Cs3 Se1 Te1 in No. 174 by r2SCAN+rVV10 => shear modulus μ 6 GPa, Young's modulus (Y) 16 GPa